{"formula": "Al₂In₂AsSb₃", "sg": "Amm2", "xc": "PBEsol+D3", "remark": "doubtful: it includes the strain energy of another functional's geometry", "Al₄AsSb₃–In₄AsSb₃ mixing energy (Amm2 endmembers as reference) [meV per atom]": 4.998}